## MgCoSn (space group Pnma)
r²SCAN results
formation energy: -0.04 eV/atom